Formula; Space group; Case; Method; Remark; Result
β-molybdenum disilicide; -; -; HSE06 hybrid DFT; -; "calculated largest eigenvalue gap in the neighborhood of the Fermi level 0.567 eV; calculated electronic gap between occupied and empty levels 0.567 eV"
W3MoN4; Pmn21; neutral B interstitial, 32-atom cell, from the pure elements; HSE06 hybrid DFT; doubtful: it includes the strain energy of another functional's geometry; defect formation energy 1.41 eV
(001)-oriented Ag3Al surface; C2/c, #15; 4.7 Å thin film; r2SCAN+D3(BJ); -; surface formation energy 1.18 J/m2
BiSb3Se4Te2; P1; P substituting for Sb (site 2 of 3), 1 in 9; BEEF-vdW; -; substitution energy E_sub 0.76 eV
Sn6GeSi5; Pm; Al substituting for Sn (site 3 of 6), 1 in 12; DFT (PBEsol); -; electronic DOS in a window of about ±0.4 eV centered on the Fermi energy 0.149 states/eV per atom
L12 TaCo3; -; substitutional aluminum on the cobalt site (Al_Co), substitution level 1/24; r2SCAN meta-GGA; -; electronic DOS in a window of about ±0.4 eV centered on the Fermi energy 0.755 states/eV per atom
(001)-oriented Y3Se2S2 surface; C2/m, #12; 20.4 Å thin film; r2SCAN meta-GGA; -; work function Φ 3.76 eV
PtPd3Te8; P-3m1; Fe substituting for Pd (site 2 of 2), 1 in 9; HSE06 hybrid DFT; -; electronic DOS in a window of about ±0.4 eV centered on the Fermi energy 0.316 states/eV per atom
CdSnAsSb; R3m, #160; -; HSE06 hybrid DFT; -; calculated energy band gap 0.00 eV
Ir4CuAl5; P4/mmm; -; DFT (PBEsol); -; frequency of the lowest Γ-point optical mode (negative values denote imaginary frequencies) 63.56 cm^-1
CuAuIn4; I422, #97; -; PET-MAD-S 1.6 (machine-learned potential); -; "Voigt–Reuss–Hill shear modulus 15.14 GPa; E_Hill 41.93 GPa; energy relative to the composition-weighted average of AuIn2 and CuIn2 in their I4/mcm forms -1.628 meV per atom; isotropic Poisson ratio (VRH) 0.385; isotropic aggregate VP 2.914 km s⁻¹; transverse acoustic velocity vT in polycrystalline form 1.261 km s⁻¹"
SC16 gallium arsenide; -; substitutional lead on the gallium site (Pb_Ga), substitution level 1/16; BEEF-vdW; -; calculated electronic gap between occupied and empty levels 0.000 eV
BiSbSe3; Pmn21, #31; neutral vacant selenium site (Va_Se) (site 3 of 6), 40-site supercell; r2SCAN+D3(BJ); -; "calculated largest eigenvalue gap in the neighborhood of the Fermi level 1.014 eV; calculated electronic gap between occupied and empty levels 1.014 eV"
RhPd5; P4/mmm, #123; -; DFT-LDA; -; electronic DOS in a window of about ±0.2 eV centered on the Fermi energy 2.029 states/eV per atom
ordered Mg0.75Cd0.25HfBi; Amm2, #38; -; PET-OMat-S (machine-learned potential); -; bulk modulus B0 60 GPa
sodium manganese pyrophosphate; P-1, #2; substitutional silver on the sodium site (Ag_Na) (5-fold site), substitution level 1/8; HSE03; -; "calculated largest eigenvalue gap in the neighborhood of the Fermi level 4.299 eV; calculated electronic gap between occupied and empty levels 4.299 eV; net spin magnetization integrated over the cell 20 μB; highest spin magnetic moment among all atomic sites 4.472 μB"